DFT results

| Compound | Space group | Theory | Remark | Result |
|---|---|---|---|---|
| YAcPuO₆ (yttrium actinium plutonium oxide) | P-31c | DFT-r2SCAN | - | electron density of states mass 17 m_e; effective density of conduction states at 300 K 1.7e+21 per cm³; distance to the next conduction band of its spin 0.00 eV; distance to the conduction bottom of the other spin 0.62 eV; hole mass 9.9 m_e; hole density of states mass 7.7 m_e |
| La₂CuIn₈ intermetallic | P4/mmm | DFT-r2SCAN | - | permittivity at 633 nm (ε1) -18; permittivity at 633 nm (ε2) 24 |
| AgZrTiS₄ (silver zirconium titanium sulfide) | Imm2 | DFT-r2SCAN | - | energy of formation -1.4 eV per atom |
| KLiP₂O₆ | P2₁/c | DFT-r2SCAN | - | computed band gap 6.1 eV |
| Ca₄Cu₃Ag intermetallic | Pmm2 | DFT-r2SCAN | - | electrons per atom (filled shells, Cu 3d) 9.9; band centre from the Fermi level (filled shells, Cu 3d) -2.97 eV; electrons per atom (filled shells, Ag 4d) 9.9; band centre from the Fermi level (filled shells, Ag 4d) -5.40 eV |
| Ta₃CuAl₂C (tantalum copper aluminum carbide) | Fd-3m | DFT-r2SCAN | metallic, and in good metals electrons carry most of the heat | bulk over shear modulus 1.45; longitudinal sound speed 5.92 km/s; transverse sound speed 3.55 km/s; mean sound speed 3.93 km/s; Debye temperature 484 K; minimum lattice thermal conductivity 1.2 W/(m K) |
| Ag2Ge3Br8 | C2/m | r2SCAN+rVV10 | - | energy above hull 20 meV/atom; cohesive energy 2.84 eV/atom; density 4.94 g/cm³ |
| Rb₂UO₂Cl₄·2H₂O | P-1 | DFT-r2SCAN | - | nearest neighbours (O–H) 0.97 Å; nearest neighbours (U–O) 1.78 Å; nearest neighbours (H–Cl) 2.38 Å; nearest neighbours (Rb–O) 2.89 Å |